Simulation summary

IrB3 (No. 187) / r²SCAN+SOC / computed band gap 0.00 eV
Ta7Mo (No. 123) / PBEsol / phonon-limited resistivity at 300 K 13.5 μΩ cm